{"compound": "Cu3Pd", "space_group": "Pm-3m, no. 221", "system": "(111) coherent twin boundary", "method": "LDA on r2SCAN geometries", "remark": "not checked against measurements", "planar fault energy [mJ/m²]": -12.0}
{"compound": "Ag", "space_group": "Fm-3m", "system": "coherent twin boundary on (111), under 2% compressive biaxial strain in the plane", "method": "RPBE on r2SCAN geometries", "remark": "not checked against measurements", "planar fault energy [mJ/m²]": 5.4}
{"compound": "the intrinsic stacking fault on (111) in a random zinc-blende ZnSe0.75Te0.25 alloy", "system": "without segregation", "method": "r2SCAN", "remark": "this method missed its lab check", "fault energy per unit area [mJ/m²]": 19.7}
{"compound": "Os", "space_group": "P63/mmc, no. 194", "system": "I1 stacking fault on (0001), in-plane biaxial strain of −2% (negative = compressive)", "method": "r2SCAN", "remark": "not checked against measurements", "planar fault energy [mJ/m²]": 382}
{"compound": "the intrinsic stacking fault on (111) in a random fcc Ag0.917Mg0.083 alloy", "system": "without segregation", "method": "RPBE on r2SCAN geometries", "remark": "the same calculation in r2SCAN missed its lab check", "fault energy per unit area [mJ/m²]": 8.2}
{"compound": "I2 stacking fault on (0001) in a random wurtzite Zn0.917Mg0.083O alloy", "system": "no solute redistribution", "method": "PBEsol on r2SCAN geometries", "remark": "the same calculation in r2SCAN missed its lab check", "fault energy per unit area [mJ/m²]": 61.5}
{"compound": "ZnSe", "space_group": "F-43m, no. 216", "system": "(111) coherent twin boundary, rotational twin, εxx = εyy = +2% (x, y in the twin plane)", "method": "PBEsol on r2SCAN geometries", "remark": "not checked against measurements", "planar fault energy [mJ/m²]": 12.2}
{"compound": "ZnTe", "space_group": "F-43m, no. 216", "system": "(111) ISF, in-plane biaxial strain of +2% (positive = tensile)", "method": "LDA on r2SCAN geometries", "remark": "not checked against measurements", "planar fault energy [mJ/m²]": 33.3}